| Crystal | Symmetry | Functional | Remark | Enthalpy of mixing ΔH_mix from the P1 end members GaPOS₃ and GaPOSe₃ [meV/atom] |
|---|---|---|---|---|
| GaPOSe2S | P1 | HSE06 | doubtful: it includes the strain energy of another functional's geometry | 1.540 |